Calculated properties

When the (11-20) surface of Ti2In2N (R-3m) (10.9 Å film) is calculated with r2SCAN+SOC (remark: doubtful: it includes the strain energy of another functional's geometry), the surface energy is 1.31 J/m².

When CaTiIr2Ge(1 0 0) (I-4m2) (8.1 Å film) is calculated with DFT-HSE06 (remark: doubtful: it includes the strain energy of another functional's geometry), the surface energy is 1.46 J/m².

When Cl substituting for Se (site 1 of 2) in BeZnSe2 (Pna21) (1 in 16) is calculated with evGW0@r2SCAN, the computed widest gap near the Fermi level is 1.619 eV and the computed gap between filled and empty levels is 1.039 eV.

We ran PBEsol+U on the (100) surface of SrCaCr2O8 (I-4m2) (7.4 Å film) and found that its electron affinity is 4.24 eV.

We ran DFT (LDA) on a nanosheet of SnTeS4 (Pmn21) (3 layers) and found that its electron affinity is 5.28 eV.

We ran MS1 on Cu4CoSnSiS7 (P1) (remark: not the ground state; doubtful: it includes the strain energy of another functional's geometry) and found that its formation energy is -0.39 eV per atom.

We ran DFT-HSE06 on antimony on the tin site in Ti3Sn (Pm-3m) (1 in 8) and found that its density of states within about 0.4 eV of the Fermi level is 0.899 states/eV per atom.

When lead on the phosphorus site (next to 3 P and 1 Ru) in alpha-ruthenium tetraphosphide (1 in 24) is calculated with revTPSS, the computed widest gap near the Fermi level is 0.207 eV and the computed gap between filled and empty levels is 0.000 eV. In the lab, undoped RuP4 (r, CdP4 type, P21/c) shows a band gap of 0.38 eV (powder, 300 to 500 K, thermal gap, twice the resistivity activation energy, resistivity vs temperature).